We ran binary-encounter-Bethe (BEB) theory on G0W0 levels//ωB97X-D3(BJ) on gaseous SiCl2(NHMe2) (name: dichloro(dimethylamine)silicon) (remark: not checked against measurements) and found that its total electron-impact ionization cross section at 70 eV is 19.3 Å², its total electron-impact ionization cross section at 100 eV is 18.4 Å², its total electron-impact ionization cross section at 200 eV is 14.1 Å², its total electron-impact ionization cross section at 500 eV is 8.07 Å² and its total electron-impact ionization cross section at 1000 eV is 4.84 Å².

We ran binary-encounter-Bethe (BEB) theory on G0W0 levels//ωB97X-D3(BJ) on gaseous SiBr(OMe) (name: bromo(methoxo)silicon) (remark: not checked against measurements) and found that its total electron-impact ionization cross section at 70 eV is 12.3 Å², its total electron-impact ionization cross section at 100 eV is 11.7 Å², its total electron-impact ionization cross section at 200 eV is 9.04 Å², its total electron-impact ionization cross section at 500 eV is 5.19 Å² and its total electron-impact ionization cross section at 1000 eV is 3.12 Å².

We ran binary-encounter-Bethe (BEB) theory on G0W0 levels//ωB97X-D3(BJ) on gaseous MoBr (name: molybdenum monobromide) (remark: not checked against measurements) and found that its total electron-impact ionization cross section at 70 eV is 11.6 Å², its total electron-impact ionization cross section at 100 eV is 10.8 Å², its total electron-impact ionization cross section at 200 eV is 8.14 Å², its total electron-impact ionization cross section at 500 eV is 4.62 Å² and its total electron-impact ionization cross section at 1000 eV is 2.76 Å².

We ran binary-encounter-Bethe (BEB) theory on Hartree-Fock orbitals with an ωB97M-V threshold on gaseous SbH2(OtBu) (name: (tert-butoxo)dihydridoantimony) (remark: not checked against measurements) and found that its total electron-impact ionization cross section at 70 eV is 16.8 Å², its total electron-impact ionization cross section at 100 eV is 16.3 Å², its total electron-impact ionization cross section at 200 eV is 12.8 Å², its total electron-impact ionization cross section at 500 eV is 7.47 Å² and its total electron-impact ionization cross section at 1000 eV is 4.51 Å².

When gaseous Ru(PF3)5 (name: pentakis(trifluorophosphine)ruthenium) is calculated with binary-encounter-Bethe (BEB) theory on G0W0 levels//ωB97X-D3(BJ) (remark: not checked against measurements), the total electron-impact ionization cross section at 70 eV is 32.3 Å², the total electron-impact ionization cross section at 100 eV is 34.2 Å², the total electron-impact ionization cross section at 200 eV is 30.8 Å², the total electron-impact ionization cross section at 500 eV is 20.1 Å² and the total electron-impact ionization cross section at 1000 eV is 12.7 Å².

When gaseous TeH(NEt2) (name: (diethylamido)hydridotellurium) is calculated with binary-encounter-Bethe (BEB) theory on G0W0 levels//ωB97X-D3(BJ) (remark: not checked against measurements), the total electron-impact ionization cross section at 70 eV is 20.3 Å², the total electron-impact ionization cross section at 100 eV is 19.3 Å², the total electron-impact ionization cross section at 200 eV is 14.8 Å², the total electron-impact ionization cross section at 500 eV is 8.48 Å² and the total electron-impact ionization cross section at 1000 eV is 5.09 Å².

When gaseous CF2I2 (name: difluorodiiodomethane) is calculated with binary-encounter-Bethe (BEB) theory on G0W0 levels//ωB97X-D3(BJ) (remark: not checked against measurements), the total electron-impact ionization cross section at 70 eV is 13.8 Å², the total electron-impact ionization cross section at 100 eV is 13.3 Å², the total electron-impact ionization cross section at 200 eV is 10.4 Å², the total electron-impact ionization cross section at 500 eV is 6.14 Å² and the total electron-impact ionization cross section at 1000 eV is 3.73 Å².

We ran binary-encounter-Bethe (BEB) theory on G0W0 levels//ωB97X-D3(BJ) on gaseous MoF3 (name: molybdenum trifluoride) (remark: not checked against measurements) and found that its total electron-impact ionization cross section at 70 eV is 7.93 Å², its total electron-impact ionization cross section at 100 eV is 8.33 Å², its total electron-impact ionization cross section at 200 eV is 7.46 Å², its total electron-impact ionization cross section at 500 eV is 4.85 Å² and its total electron-impact ionization cross section at 1000 eV is 3.07 Å².

We ran binary-encounter-Bethe (BEB) theory on G0W0 levels//ωB97X-D3(BJ) on gaseous InCl2(dmae) (name: dichloro(2-dimethylaminoethoxo)indium) (remark: not checked against measurements) and found that its total electron-impact ionization cross section at 70 eV is 25.5 Å², its total electron-impact ionization cross section at 100 eV is 25.1 Å², its total electron-impact ionization cross section at 200 eV is 20.3 Å², its total electron-impact ionization cross section at 500 eV is 12.1 Å² and its total electron-impact ionization cross section at 1000 eV is 7.41 Å².

When gaseous ZnH(OtBu) (name: (tert-butoxo)hydridozinc) is calculated with binary-encounter-Bethe (BEB) theory on G0W0 levels//ωB97X-D3(BJ) (remark: not checked against measurements), the total electron-impact ionization cross section at 70 eV is 16.4 Å², the total electron-impact ionization cross section at 100 eV is 16.3 Å², the total electron-impact ionization cross section at 200 eV is 13.6 Å², the total electron-impact ionization cross section at 500 eV is 8.46 Å² and the total electron-impact ionization cross section at 1000 eV is 5.30 Å².

We ran binary-encounter-Bethe (BEB) theory on G0W0 levels//ωB97X-D3(BJ) on gaseous BH2(NEt2) (name: (diethylamino)borane) (remark: not checked against measurements) and found that its total electron-impact ionization cross section at 70 eV is 16.5 Å², its total electron-impact ionization cross section at 100 eV is 16.0 Å², its total electron-impact ionization cross section at 200 eV is 12.6 Å², its total electron-impact ionization cross section at 500 eV is 7.36 Å² and its total electron-impact ionization cross section at 1000 eV is 4.45 Å².

When gaseous CrO2(NH2)2 (name: diamidodioxochromium) is calculated with binary-encounter-Bethe (BEB) theory on G0W0 levels//ωB97X-D3(BJ) (remark: not checked against measurements; a structure keeps a stray imaginary mode), the total electron-impact ionization cross section at 70 eV is 12.0 Å², the total electron-impact ionization cross section at 100 eV is 12.2 Å², the total electron-impact ionization cross section at 200 eV is 10.4 Å², the total electron-impact ionization cross section at 500 eV is 6.48 Å² and the total electron-impact ionization cross section at 1000 eV is 4.03 Å².

When gaseous ZnEt(OEt) (name: ethoxo(ethyl)zinc) is calculated with binary-encounter-Bethe (BEB) theory on G0W0 levels//ωB97X-D3(BJ) (remark: not checked against measurements), the total electron-impact ionization cross section at 70 eV is 16.5 Å², the total electron-impact ionization cross section at 100 eV is 16.4 Å², the total electron-impact ionization cross section at 200 eV is 13.7 Å², the total electron-impact ionization cross section at 500 eV is 8.54 Å² and the total electron-impact ionization cross section at 1000 eV is 5.35 Å².

We ran binary-encounter-Bethe (BEB) theory on G0W0 levels//ωB97X-D3(BJ) on gaseous SiI4 (name: silicon tetraiodide) (remark: not checked against measurements) and found that its total electron-impact ionization cross section at 70 eV is 24.5 Å², its total electron-impact ionization cross section at 100 eV is 22.2 Å², its total electron-impact ionization cross section at 200 eV is 15.9 Å², its total electron-impact ionization cross section at 500 eV is 8.62 Å² and its total electron-impact ionization cross section at 1000 eV is 5.05 Å².

When gaseous Ge(vinyl)2 (name: divinylgermanium) is calculated with binary-encounter-Bethe (BEB) theory on G0W0 levels//ωB97X-D3(BJ) (remark: not checked against measurements), the total electron-impact ionization cross section at 70 eV is 14.7 Å², the total electron-impact ionization cross section at 100 eV is 13.9 Å², the total electron-impact ionization cross section at 200 eV is 10.6 Å², the total electron-impact ionization cross section at 500 eV is 6.01 Å² and the total electron-impact ionization cross section at 1000 eV is 3.59 Å².

We ran binary-encounter-Bethe (BEB) theory on G0W0 levels//ωB97X-D3(BJ) on gaseous SnCl2(NH2) (name: amidodichlorotin) (remark: not checked against measurements) and found that its total electron-impact ionization cross section at 70 eV is 13.7 Å², its total electron-impact ionization cross section at 100 eV is 13.0 Å², its total electron-impact ionization cross section at 200 eV is 9.89 Å², its total electron-impact ionization cross section at 500 eV is 5.61 Å² and its total electron-impact ionization cross section at 1000 eV is 3.35 Å².

When gaseous AsMe2(OtBu) (name: (tert-butoxy)dimethylarsine) is calculated with binary-encounter-Bethe (BEB) theory on G0W0 levels//ωB97X-D3(BJ) (remark: not checked against measurements), the total electron-impact ionization cross section at 70 eV is 24.2 Å², the total electron-impact ionization cross section at 100 eV is 23.4 Å², the total electron-impact ionization cross section at 200 eV is 18.3 Å², the total electron-impact ionization cross section at 500 eV is 10.7 Å² and the total electron-impact ionization cross section at 1000 eV is 6.43 Å².

We ran binary-encounter-Bethe (BEB) theory on G0W0 levels//ωB97X-D3(BJ) on gaseous InMe2(iPr) (name: isopropyldimethylindium) (remark: not checked against measurements) and found that its total electron-impact ionization cross section at 70 eV is 20.7 Å², its total electron-impact ionization cross section at 100 eV is 20.0 Å², its total electron-impact ionization cross section at 200 eV is 15.8 Å², its total electron-impact ionization cross section at 500 eV is 9.36 Å² and its total electron-impact ionization cross section at 1000 eV is 5.70 Å².

We ran binary-encounter-Bethe (BEB) theory on G0W0 levels//ωB97X-D3(BJ) on gaseous Al(allyl)3 (name: tris(allyl)aluminium) (remark: not checked against measurements) and found that its total electron-impact ionization cross section at 70 eV is 28.1 Å², its total electron-impact ionization cross section at 100 eV is 26.8 Å², its total electron-impact ionization cross section at 200 eV is 20.8 Å², its total electron-impact ionization cross section at 500 eV is 11.9 Å² and its total electron-impact ionization cross section at 1000 eV is 7.18 Å².

When gaseous Nb(SiMe3)F4 (name: tetrafluoro(trimethylsilyl)niobium) is calculated with binary-encounter-Bethe (BEB) theory on G0W0 levels//ωB97X-D3(BJ) (remark: not checked against measurements), the total electron-impact ionization cross section at 70 eV is 20.9 Å², the total electron-impact ionization cross section at 100 eV is 21.1 Å², the total electron-impact ionization cross section at 200 eV is 17.6 Å², the total electron-impact ionization cross section at 500 eV is 10.9 Å² and the total electron-impact ionization cross section at 1000 eV is 6.71 Å².

We ran binary-encounter-Bethe (BEB) theory on G0W0 levels//ωB97X-D3(BJ) on gaseous MoCl5 (name: molybdenum pentachloride) (remark: not checked against measurements) and found that its total electron-impact ionization cross section at 70 eV is 21.9 Å², its total electron-impact ionization cross section at 100 eV is 20.9 Å², its total electron-impact ionization cross section at 200 eV is 16.2 Å², its total electron-impact ionization cross section at 500 eV is 9.32 Å² and its total electron-impact ionization cross section at 1000 eV is 5.60 Å².

We ran binary-encounter-Bethe (BEB) theory on G0W0 levels//ωB97X-D3(BJ) on gaseous Au(N2) (name: (dinitrogen)gold) (remark: not checked against measurements) and found that its total electron-impact ionization cross section at 70 eV is 9.98 Å², its total electron-impact ionization cross section at 100 eV is 9.87 Å², its total electron-impact ionization cross section at 200 eV is 8.15 Å², its total electron-impact ionization cross section at 500 eV is 4.98 Å² and its total electron-impact ionization cross section at 1000 eV is 3.07 Å².

We ran binary-encounter-Bethe (BEB) theory on G0W0 levels//ωB97X-D3(BJ) on gaseous WO2(NMe2) (name: (dimethylamido)dioxotungsten) (remark: not checked against measurements) and found that its total electron-impact ionization cross section at 70 eV is 15.9 Å², its total electron-impact ionization cross section at 100 eV is 15.8 Å², its total electron-impact ionization cross section at 200 eV is 13.0 Å², its total electron-impact ionization cross section at 500 eV is 7.84 Å² and its total electron-impact ionization cross section at 1000 eV is 4.81 Å².

When gaseous TaCl4(Me-amd) (name: tetrachloro(N,N'-dimethylacetamidinato)tantalum) is calculated with binary-encounter-Bethe (BEB) theory on G0W0 levels//ωB97X-D3(BJ) (remark: not checked against measurements), the total electron-impact ionization cross section at 70 eV is 33.8 Å², the total electron-impact ionization cross section at 100 eV is 32.6 Å², the total electron-impact ionization cross section at 200 eV is 25.5 Å², the total electron-impact ionization cross section at 500 eV is 14.8 Å² and the total electron-impact ionization cross section at 1000 eV is 8.91 Å².

We ran binary-encounter-Bethe (BEB) theory on G0W0 levels//ωB97X-D3(BJ) on gaseous Pd(allyl)F (name: (allyl)fluoropalladium) (remark: not checked against measurements) and found that its total electron-impact ionization cross section at 70 eV is 15.0 Å², its total electron-impact ionization cross section at 100 eV is 15.0 Å², its total electron-impact ionization cross section at 200 eV is 12.6 Å², its total electron-impact ionization cross section at 500 eV is 7.72 Å² and its total electron-impact ionization cross section at 1000 eV is 4.77 Å².

When gaseous Zr(GeH3)(NMe2)3 (name: tris(dimethylamido)(germyl)zirconium) is calculated with binary-encounter-Bethe (BEB) theory on Hartree-Fock orbitals with an ωB97M-V threshold (remark: not checked against measurements), the total electron-impact ionization cross section at 70 eV is 31.8 Å², the total electron-impact ionization cross section at 100 eV is 30.8 Å², the total electron-impact ionization cross section at 200 eV is 24.2 Å², the total electron-impact ionization cross section at 500 eV is 14.1 Å² and the total electron-impact ionization cross section at 1000 eV is 8.54 Å².

When gaseous B(CH2Ph)Cl2 (name: (benzyl)dichloroborane) is calculated with binary-encounter-Bethe (BEB) theory on G0W0 levels//ωB97X-D3(BJ) (remark: not checked against measurements), the total electron-impact ionization cross section at 70 eV is 25.1 Å², the total electron-impact ionization cross section at 100 eV is 24.2 Å², the total electron-impact ionization cross section at 200 eV is 18.9 Å², the total electron-impact ionization cross section at 500 eV is 10.9 Å² and the total electron-impact ionization cross section at 1000 eV is 6.58 Å².

When gaseous Te(SiH3)Cl (name: chloro(silyl)tellurium) is calculated with binary-encounter-Bethe (BEB) theory on G0W0 levels//ωB97X-D3(BJ) (remark: not checked against measurements), the total electron-impact ionization cross section at 70 eV is 13.6 Å², the total electron-impact ionization cross section at 100 eV is 12.5 Å², the total electron-impact ionization cross section at 200 eV is 9.11 Å², the total electron-impact ionization cross section at 500 eV is 5.01 Å² and the total electron-impact ionization cross section at 1000 eV is 2.95 Å².

When gaseous MoO2Me (name: methyldioxomolybdenum) is calculated with binary-encounter-Bethe (BEB) theory on G0W0 levels//ωB97X-D3(BJ) (remark: not checked against measurements), the total electron-impact ionization cross section at 70 eV is 11.1 Å², the total electron-impact ionization cross section at 100 eV is 11.0 Å², the total electron-impact ionization cross section at 200 eV is 9.16 Å², the total electron-impact ionization cross section at 500 eV is 5.57 Å² and the total electron-impact ionization cross section at 1000 eV is 3.43 Å².

We ran binary-encounter-Bethe (BEB) theory on G0W0 levels//ωB97X-D3(BJ) on gaseous GeCl2(OH2) (name: aquadichlorogermanium) (remark: not checked against measurements) and found that its total electron-impact ionization cross section at 70 eV is 13.1 Å², its total electron-impact ionization cross section at 100 eV is 12.5 Å², its total electron-impact ionization cross section at 200 eV is 9.62 Å², its total electron-impact ionization cross section at 500 eV is 5.51 Å² and its total electron-impact ionization cross section at 1000 eV is 3.30 Å².

When gaseous Hf(OMe)4(OMe2) (name: (dimethyl ether)tetramethoxohafnium) is calculated with binary-encounter-Bethe (BEB) theory on Hartree-Fock orbitals with an ωB97M-V threshold (remark: not checked against measurements), the total electron-impact ionization cross section at 70 eV is 28.6 Å², the total electron-impact ionization cross section at 100 eV is 28.6 Å², the total electron-impact ionization cross section at 200 eV is 23.7 Å², the total electron-impact ionization cross section at 500 eV is 14.3 Å² and the total electron-impact ionization cross section at 1000 eV is 8.79 Å².

We ran binary-encounter-Bethe (BEB) theory on G0W0 levels//ωB97X-D3(BJ) on gaseous BMe2(StBu) (name: (tert-butanethiolato)dimethylborane) (remark: not checked against measurements) and found that its total electron-impact ionization cross section at 70 eV is 24.3 Å², its total electron-impact ionization cross section at 100 eV is 23.3 Å², its total electron-impact ionization cross section at 200 eV is 18.0 Å², its total electron-impact ionization cross section at 500 eV is 10.4 Å² and its total electron-impact ionization cross section at 1000 eV is 6.22 Å².